DFT results

According to r2SCAN, ZrCuSi (101) (Pnma) has an E_surf of 2.00 J m-2.
According to PBE0, Sr2NdRuO6 (C2/m) (remark: 4f levels left out) has an electronic band gap at the PBE0 level of 3.23 eV.
According to r2SCAN, beta-niobium hemicarbide (11-22) has an E_surf of 2.92 J m-2.
According to r2SCAN, LaNi2B2 (I4/mmm) has a modulus of elasticity in shear of 48 GPa and a Young modulus of 127 GPa.
According to PBEsol, Mo3Cr3C (Fd-3m) has a B0 of 298 GPa.
At the r2SCAN+rVV10 level, TiGe8As7Te20 (P1) (remark: the magnetic order is undecided) shows a net spin moment of 0.03 Bohr magnetons per atom.
At the r2SCAN level, Ga4GeSb2Te (102) (I-42m) shows an E_surf of 0.59 J m-2.
According to r2SCAN, AgCu2SbS4 (I-42m) has an average volume per atom of 20.8 A^3/atom.
According to r2SCAN, YAgS2 (11-20) (R3m) (remark: on (11−20), next to S and Y) has a kinetic barrier to dissociation of surface-bound H2 with the r2SCAN meta-GGA of 1.23 eV, a dissociative adsorption barrier of gas-phase H2 (r2SCAN) of 1.045 eV, a DFT-r2SCAN energy of side-by-side H2 dissociation products of 1.02 eV and a H2 dissociation TS energy (r2SCAN) of 1.05 eV.
At the r2SCAN level, Au2Al2Sn (P-3m1) shows a heat of formation of -0.22 eV per atom.
According to r2SCAN+rVV10, the (110) surface of ThTaB4 (Cmmm) has a work function of 4.01 eV.
At the HSE06 level, lithium metatitanate (C2/c) shows a heat of formation of -2.75 eV per atom. When Li2TiO3 (A) is measured, the formation enthalpy is -1670.7 kJ/mol, or -2.8859 eV/atom (298 K).
According to r2SCAN+rVV10, the (130) surface of CsHgSbSe3 (Cmc21) has an E_surf of 0.26 J m-2.
According to r2SCAN+rVV10, Cu16Hg7RuSi8Te24S8 (Cm) has a B0 of 61 GPa.
According to r2SCAN, PrPd2PtB (P4mm) has a theoretical density of 11.23 g/cm³, an energy above the convex hull of competing phases of 16 meV/atom and a Fermi-level density of states of 0.16 per eV per atom.
According to r2SCAN, Sm3Pd7Ga4 (C2/m) has an average volume per atom of 18.2 A^3/atom.
According to r2SCAN+rVV10, Ba2BiInSe5 (Cmc21) has a modulus of elasticity in shear of 21 GPa and a Young modulus of 54 GPa.
At the r2SCAN+rVV10 level, Sc2OsAl (P4/mmm) shows a B0 of 120 GPa.
According to r2SCAN, K2PdC2 (P-3m1) has an average volume per atom of 23.8 A^3/atom.
According to RPBE, the (001) surface of Sc3AsTe3 (P21/m) has a DFT-RPBE adsorption energy Ead of molecularly adsorbed H2O of -0.52 eV.
According to HSE06, Ba2InO3Cl (P4/nmm) has a theoretical band gap of 3.39 eV.
At the r2SCAN+rVV10 level, the (010) surface of Rb2HgTe2 (Ibam) shows an E_vac − E_CBM (semilocal DFT) of 2.46 eV and an ionization energy (IE) calculated with a semilocal XC functional of 3.94 eV.
At the r2SCAN level, CaZnSi (0001) (P-6m2) (remark: on (0001), with the saddle 0.01 eV below the gas) shows a dissociative adsorption barrier of gas-phase H2 (r2SCAN) of 0 eV.
According to r2SCAN, 1144-type CsSrFe4As4 has a net spin moment of 0.00 Bohr magnetons per atom.
According to r2SCAN+rVV10, Ba2GeTe2Se2 (010) (P21/m) has an E_surf of 0.43 J m-2.
According to r2SCAN+rVV10, the (010) surface of Zr3S (Cmcm) has a work function of 3.65 eV.
At the r2SCAN+U level, copper(II) metavanadate (P-1) shows a volume expansion upon Li insertion of 6.3 %, a V_avg for Li intercalation of 3.09 V, an energy of the Li-filled structure relative to competing phases of 31 meV/atom, an inserted Li per f.u. of 1 and an avg. E_bind per interstitial Li atom of 3.09 eV.
According to the study of adsorption in BEEF-vdW (on RPBE's structures), DyRhBi (11-21) (P-62m) has a BEEF-vdW error estimate for E_ads(H) of 0.06 eV, a BEEF-vdW ensemble standard deviation of the OOH adsorption energy of 0.33 eV and a Bayesian error estimate (BEEF-vdW) for the difference in hydrogen and OOH adsorption energies of 0.31 eV.
At the r2SCAN+rVV10, against HSE06's band edges level, antimony replacing platinum (Sb_Pt) in PbPtBr6 (C2/c) shows a donor level below the CBM of 1.08 eV, an acceptor energy level EA measured from the top of the valence band of 1.73 eV and a distance of the deepest charge transition level from the closer band edge of 1.08 eV.
According to r2SCAN+rVV10, the (01-15) surface of PbMgF6 (R-3) (remark: may be polar) has an E_surf of 1.37 J m-2.
According to HSE06, germanous oxide (P212121) has a theoretical direct gap Eg^dir of 1.67 eV.
According to r2SCAN, a (0001) slab of lithium niobite (LiNbO2) has an E_surf of 1.14 J m-2.